With HSE06+D3(BJ), we obtain for Sb4As2TeS3 (space group Cm) (remark: doubtful: it includes the strain energy of another functional's geometry) a mixing enthalpy with respect to C2/m Sb2AsS2 and C2/m Sb2AsTe2 of 5.629 meV atom⁻¹.